Calculated properties

Q: What does PBEsol ΔSCF on r2SCAN+rVV10 geometries give for a surface Hf atom (bonded to 6 O, and to Cl of the adsorbate; 1.4 Å below the adsorbate-free surface's top heavy atom; one of 3 alike) beside intact adsorbed TiCl4 on bare monoclinic HfO2(-111) (coverage 0.76 per nm²) (remark: its lab check passed, but had no case like this; its calibration, in a metal, may not carry over; less sure for a transition metal in a compound)?
A: The binding energy Eb of the hafnium 4f7/2 level with respect to the vacuum level of the surface without adsorbates (calibrated to one measured line) is 21.36 eV.

Task: estimate the PBEsol ΔSCF on r2SCAN+rVV10 geometries result for a Hf atom (in Cl3HHfInO2; bonded to O and 3 Cl, and to O of the surface) of the adsorbed product of the step In-O-H* + HfCl4 → In-O-HfCl3* + HCl (earlier: InMe3 binds at O-H and loses Me as CH4, then H2O replaces the grafted group's Me with OH, releasing CH4 (twice)) on low-cristobalite SiO2 (101) facet terminated by single silanols at 4.9/nm² (surface coverage 0.61 nm⁻²) (remark: its lab check passed, but had no case like this; its calibration, in a metal, may not carry over; the product may have lower forms; less sure for a transition metal in a compound).
Answer: binding energy Eb of the hafnium 4f7/2 level with respect to the vacuum level of the surface without adsorbates (calibrated to one measured line) 22.42 eV